DFT results

crystal  symmetry  method  net moment [μB per atom]
Nb4N5  I4/m  DFT (r2SCAN)  0.0